| crystal | space group | method | mixing energy relative to Ga4P3As and Al4P3As in the Cm structure [meV atom⁻¹] |
|---|---|---|---|
| Al2Ga2P3As | No. 8 | PET-OMat-S (machine-learned potential) | 4.664 |
| Al3GaP3As | Cm | LDA | 6.150 |